Calculated properties

Crystal	Symmetry	System	Functional	Remark	Result
aluminum nitride	P63mc	ordered alloy with B substituting for 1 of 6 Al atoms, wurtzite structure, neutral Al5BN6 cell of symmetry P31m, in tension along [0001], other stresses relaxed	HSE06 on r2SCAN geometries	not checked against measurements; earlier instabilities weren't tested	theoretical tensile strength (estimated at the strain of the r2SCAN stress peak) 30.6 GPa
silicon	Fd-3m	in tension along [100], other stresses relaxed	r²SCAN	this method missed its lab check	ideal strength in tension (first peak of the true stress vs. strain curve) 30.6 GPa; normalised ideal strength σ_id/E 0.225
aluminum	Fm-3m	in tension along [210], other stresses relaxed	RPBE	the same calculation in r2SCAN missed its lab check	ideal strength in tension (first peak of the true stress vs. strain curve) 5.01 GPa